SevenNet-0 (machine-learned potential) predicts that Ag₂AsFO₃ in C2/c, no. 15 (remark: without LO-TO splitting) has a top zone-centre optical mode of 757 cm⁻¹.